Calculated properties

Ra2AcRuO6 (C2/m)
functional: r²SCAN
spacing between the uppermost valence band and the next one of like spin: 0.01 eV

Li$_2$Pb$_3$NpSe$_6$ (C2/m, monoclinic)
functional: r2SCAN+rVV10
spacing between the uppermost valence band and the next one of like spin: 0.12 eV

Li4CoPoO6 (C2)
functional: r2SCAN+U
spacing between the uppermost valence band and the next one of like spin: 0.16 eV

CaHgF$_5$ (C2/c, monoclinic)
functional: r²SCAN
spacing between the uppermost valence band and the next one of like spin: 0.18 eV

CuMg2IrO6 (P1)
functional: r²SCAN
spacing between the uppermost valence band and the next one of like spin: 0.16 eV

Rb2RuBrCl5 (I4mm)
functional: r2SCAN+rVV10
spacing between the uppermost valence band and the next one of like spin: 0.02 eV

Fr2LiPuBr6 (Fm-3m)
functional: r2SCAN+rVV10
spacing between the uppermost valence band and the next one of like spin: 0.05 eV
energy separation between the spin-up and spin-down valence-band maxima: 1.56 eV

CsLiGd$_2$S$_4$ (Cmcm, orthorhombic)
functional: r2SCAN+rVV10
spacing between the uppermost valence band and the next one of like spin: 0.00 eV

manganese sulfate (MnSO$_4$) (Pnma, orthorhombic)
functional: r2SCAN+U
spacing between the uppermost valence band and the next one of like spin: 0.09 eV

MgCoO$_3$ (P$\bar{1}$, triclinic)
functional: r2SCAN+U
spacing between the uppermost valence band and the next one of like spin: 0.26 eV

LaGdO3 (Pnma)
functional: r²SCAN
spacing between the uppermost valence band and the next one of like spin: 0.00 eV

AgAs$_2$O$_6$ (C2/c, monoclinic)
functional: r²SCAN
spacing between the uppermost valence band and the next one of like spin: 0.00 eV

KAgCrCl6 (C2)
functional: r2SCAN+U+rVV10
spacing between the uppermost valence band and the next one of like spin: 0.01 eV

K$_4$CeY$_3$S$_8$ (R$\bar{3}$m, rhombohedral)
functional: r2SCAN+rVV10
spacing between the uppermost valence band and the next one of like spin: 2.05 eV
energy separation between the spin-up and spin-down valence-band maxima: 2.03 eV

Tl$_2$CuCdCl$_6$ (I4/m, tetragonal)
functional: r2SCAN+rVV10
spacing between the uppermost valence band and the next one of like spin: 0.03 eV

RaV2O5 (Pmmn)
functional: r2SCAN+U
spacing between the uppermost valence band and the next one of like spin: 0.00 eV

Cs2PuBr5Cl (I4mm)
functional: r2SCAN+rVV10
spacing between the uppermost valence band and the next one of like spin: 0.02 eV

C14H26CoO6 (P-1)
functional: r2SCAN+rVV10
spacing between the uppermost valence band and the next one of like spin: 0.26 eV
energy separation between the spin-up and spin-down valence-band maxima: 0.37 eV

NaLiReCl$_6$ (P$\bar{3}$1c, trigonal)
functional: r²SCAN
spacing between the uppermost valence band and the next one of like spin: 0.00 eV

Ba2Cu(BO3)2 (C2/m)
functional: r²SCAN
spacing between the uppermost valence band and the next one of like spin: 0.19 eV

Ti$_2$Si$_2$O$_7$ (C2/m, monoclinic)
functional: r2SCAN+U
spacing between the uppermost valence band and the next one of like spin: 2.51 eV

CrVS3 (R-3)
functional: r²SCAN
spacing between the uppermost valence band and the next one of like spin: 0.04 eV

Cl6 Li1 Ru1 Tl2 (P-3m1, #164)
functional: r2SCAN+rVV10
spacing between the uppermost valence band and the next one of like spin: 0.00 eV

CdCo$_2$F$_6$ (P$\bar{3}$1m, trigonal)
functional: r2SCAN+U
spacing between the uppermost valence band and the next one of like spin: 0.00 eV